Q: What does r2SCAN+SOC give for Nb5Se4 in I4/m, no. 87?
A: The density of states within about 0.4 eV of the Fermi energy is 0.516 states/eV per atom.

Q: What does revTPSS give for a neutral vacant Pt site (VPt) in YbPt2 in Fd-3m, no. 227 (24-atom supercell, Yb-rich conditions) (remark: doubtful: it includes the strain energy of another functional's geometry)?
A: The defect formation enthalpy ΔH_f is 1.22 eV.

Q: What does HSE06 hybrid DFT give for the (001) surface of Zr2NiGe2 in C2/m (8.5 Å film)?
A: The density of states within about 0.2 eV of the Fermi energy is 0.687 states/eV per atom.

Q: What does SevenNet-l3i5 (machine-learned potential) give for Fe5Co3PdNi(110) surface in P4mm, no. 99 (7.6 Å thick film)?
A: The E_surf is 2.67 J/m^2.

Q: What does r2SCAN+rVV10 give for a neutral Ni-on-Hf antisite in Hf2PdNi3Al2 in P-4m2 (32-atom cell)?
A: The density of states within about 0.4 eV of the Fermi energy is 0.601 states/eV per atom.

Q: What does rev-vdW-DF2 give for an isolated sheet of GaAlSe3 in C2/m, no. 12 (2 ML)?
A: The theoretical direct gap E_g,dir is 1.471 eV.

Q: What does HSE06 hybrid DFT give for YPt2Pd3(0001) surface in R-3m, no. 166 (14.0 Å thick film)?
A: The density of states within about 0.2 eV of the Fermi energy is 0.398 states/eV per atom.

Task: estimate the MS-B86bl result for Sc4STe5 in C2/m, no. 12 (remark: doubtful: it includes the strain energy of another functional's geometry).
Answer: heat of formation -1.29 eV per atom

Q: What does HSE06 hybrid DFT give for Gd2Nb2PO7 in P1, no. 1 (near pair)?
A: The theoretical largest spacing between adjacent energy levels near the Fermi level is 1.877 eV, the theoretical E_LUMO − E_HOMO is 1.877 eV, the M_tot per cell is 28 μB and the max. atomic spin moment m_s is 6.848 μB.

Q: What does WC give for a neutral Ge antisite on the Si site (GeSi) (site 2 of 5) in Ge2Si5C in P3m1, no. 156 (simulation box of 32 atoms)?
A: The density of states within about 0.4 eV of the Fermi energy is 0.092 states/eV per atom.

Task: estimate the vdW-DF2 result for a Hg-for-Zn substitution (HgZn) (site 2 of 2) in Zr4NiZn3 in P4/mmm, no. 123 (site fraction 1/12) (remark: doubtful: it includes the strain energy of another functional's geometry).
Answer: energy of substitution 1.08 eV

Q: What does r2SCAN meta-GGA give for an Al-for-Zn substitution (AlZn) (site 1 of 3) in Sr2Pt3Zn4In in C222, no. 21 (site fraction 1/12)?
A: The lattice parameter along the a axis is 5.960 angstrom, the cell length b is 5.986 angstrom, the unit-cell edge length c is 11.37 angstrom, the avg. dopant–NN distance (4 neighbors) is 2.509 angstrom and the volume change per atom is 0.161 %.

Task: estimate the DFT-LDA result for a (100) surface slab of La3Pd (thickness ~7 Å, Y replacing the outermost La atoms).
Answer: density of states within about 0.2 eV of the Fermi energy 1.195 states/eV per atom

Task: estimate the DFT (PBEsol) result for Mg5Rh4Pt(110) surface in P4/mmm, no. 123 (8.7 Å thick film).
Answer: E_surf 1.69 J/m^2

Q: What does r2SCAN meta-GGA give for a N-for-S substitution (NS) in Cu2GeSSe2 in Cm, no. 8 (site fraction 1/6)?
A: The lattice parameter along the a axis is 6.592 angstrom, the cell length b is 11.49 angstrom, the unit-cell edge length c is 6.275 angstrom, the avg. dopant–NN distance (4 neighbors) is 1.948 angstrom and the volume change per atom is -2.972 %.

Q: What does DFT (PBEsol) give for NbWGe4 in C2/m, no. 12?
A: The heat of formation is -0.23 eV per atom.

Q: What does DFT (PBEsol) give for a Si-for-P substitution (SiP) (next to 4 Al) in In2Al5P3As4 in R3m, no. 160 (site fraction 1/9) (remark: doubtful: it relaxed to a cell whose proportions differ from the given one's by over 8%)?
A: The energy of substitution is 2.28 eV.

Q: What does DFT (PBEsol) give for Ca6IrAg5(010) surface in Cmmm, no. 65 (7.6 Å thick film)?
A: The work function φ is 3.19 eV.

Q: What does HSEsol give for Au2Ag2Sn in C2/c, no. 15?
A: The theoretical electronic band gap is 0.00 eV.

Task: estimate the r2SCAN meta-GGA result for a neutral O vacancy (site 3 of 3) in K2BaCuN6O12 in Fmmm (44-atom cell).
Answer: max. atomic spin moment m_s 0.551 μB

Task: estimate the DFT (PBEsol) result for Ti2Mo3Si4 in P21/c, no. 14.
Answer: density of states within about 0.4 eV of the Fermi energy 0.703 states/eV per atom

Q: What does MACE-MPA-0 (machine-learned potential) give for Ga6AlN7 in R3m, no. 160?
A: The B_0 is 156 GPa.

Q: What does HSE06 hybrid DFT give for a neutral vacant Ca site (VCa) in Ca2CrTaO6 in C2/m, no. 12 (simulation box of 40 atoms) (remark: not the ground state)?
A: The M_tot per cell is 10 μB and the max. atomic spin moment m_s is 2.507 μB.

Q: What does r2SCAN meta-GGA give for Lu3Sc3Ru4Al2 in I4/mmm, no. 139?
A: The density is 8.377 g cm⁻³, the ⟨d_NN⟩ is 2.829 angstrom, the lattice parameter along the a axis is 4.707 angstrom, the unit-cell edge length c is 20.01 angstrom, the avg. distance from Sc to its 13 NNs is 3.038 angstrom and the avg. distance from Lu to its 13 NNs is 3.037 angstrom.